Computed values

Compound; Space group; Method; Plasma energy ħω_p [eV]; Fermi velocity vF (rms) [×10⁵ m/s]; ρ0 × λ [×10⁻¹⁶ Ω m²]; Smallest intraband plasma frequency [eV]; Maximum Drude plasma frequency [eV]; Resistivity × MFP along the best axis [×10⁻¹⁶ Ω m²]
Cu₉La₂Mn₃P₇; P6̄, No. 174; DFT-r2SCAN; 1.04; 2.95; 140; 0.81; 1.39; 80.8
Ca₂NiSr; Cmcm, No. 63; r2SCAN+rVV10; 2.38; 3.62; 33.4; 2.01; 2.78; 24.8
AgAuGa₂Sr; Imm2, No. 44; DFT-r2SCAN; 5.10; 8.32; 16.4; 4.80; 5.39; 14.6
As₄HfNi₂Pd₂TiZr; Pm, No. 6; DFT-r2SCAN; 1.17; 2.38; 94.2; 1.05; 1.28; 79.2